Simulation summary

rhombohedral Mg3TiTa3N8 in #166, Mg_{i}^{0} defect, relative to the pure elements, supercell of 30 atoms | DFT-HSE06 (remark: doubtful: it includes the strain energy of another functional's geometry) | formation energy: -2.34 eV
monoclinic Pb4SnSe4Te in #8, (010) slab, 4.3 Å thin film | DFT-HSE06 | mean distance to the nearest neighbour: 2.822 Å | distance between the film's outermost nuclei: 2.226 Å | shortest distance between two atoms: 2.726 Å
VGe2 in P6222, (11-20) surface, 8.7 Å film | DFT-r2SCAN | work function: 4.35 eV
HgZn5S4Se2 in P1, neutral S-on-Se antisite (next to 4 Zn), 24-atom cell | DFT-HSE06 | calculated widest gap near the Fermi level: 1.910 eV | calculated gap between filled and empty levels: 1.910 eV
tetragonal CaAg5F8 in #82, Cu_{Ag} defect (4-fold site), 1-in-10 replacement | DFT-PBEsol | substitution energy: -1.05 eV
Ga2BiSbO8 in Cmmm, neutral Bi vacancy, 48-atom cell | r2SCAN+D4 | net spin moment of the cell: 5 μB | largest spin moment on one atom: 0.847 μB
Sc4BiTe2Se in P2/m, neutral Bi-on-Sc antisite (next to 2 Bi, 1 Se and 3 Te), 32-atom cell, from the pure elements | DFT-PBEsol (remark: doubtful: this method may have relaxed the cell to another structure than the given one) | formation energy: 3.32 eV
hexagonal La3Co3Sb in #176, (0001) slab, 10.6 Å thin film | DFT-HSE06 (remark: doubtful: it includes the strain energy of another functional's geometry) | surface energy: 1.24 J/m2
tetragonal Rh5Zn in #123, (101) slab, 5.2 Å thin film | DFT-HSE06 | density of states within about 0.2 eV of the Fermi level: 0.784 states/eV per atom
InGaPSb in P3m1, Si substituting for P, 1 in 9 | DFT-HSE06 | calculated widest gap near the Fermi level: 0.644 eV | calculated gap between filled and empty levels: 0.000 eV
Ba2RhPdGa in P4/nmm, (101) surface, 8.5 Å film | HSE12 | density of states within about 0.2 eV of the Fermi level: 0.401 states/eV per atom
trigonal Nb3W2Mo4 in #164 | PET-MAD-S 1.6 (machine-learned potential) (remark: without LO-TO splitting) | highest zone-center phonon frequency: 211 cm-1